Simulation summary

monoclinic rubidium molybdate | r²SCAN+rVV10 | net magnetic moment 0.00 μB/atom
In2TeS5 (space group P1) | r²SCAN+rVV10 | net magnetic moment 0.00 μB/atom
PmAg<sub>3</sub>Te<sub>3</sub> (space group R-3) | r2SCAN (remark: 4f moments left out) | net magnetic moment 0.00 μB/atom
ScMo<sub>2</sub>O<sub>6</sub> (space group P2<sub>1</sub>/c) | r2SCAN | net magnetic moment 0.06 μB/atom
BiInTe (space group Pnma) | vdW-DF-cx | net magnetic moment 0.00 μB/atom
Y<sub>2</sub>MoO<sub>5</sub> (space group Pnma) | r2SCAN | net magnetic moment 0.00 μB/atom
clinobarylite (BaBe<sub>2</sub>Si<sub>2</sub>O<sub>7</sub>) | r2SCAN | net magnetic moment 0.00 μB/atom
CdAl4As4Se (space group R3m) | r2SCAN | net magnetic moment 0.00 μB/atom
β-gallium selenide | rev-vdW-DF2 | net magnetic moment 0.00 μB/atom
rock-salt lead selenide (space group Fm-3m) | optB86b-vdW | net magnetic moment 0.00 μB/atom
Y<sub>5</sub>Ni<sub>2</sub>Bi (space group I4/mcm) | r2SCAN | net magnetic moment 0.00 μB/atom
MnGaF<sub>5</sub> (space group C2/c) | r²SCAN+rVV10 | net magnetic moment 0.00 μB/atom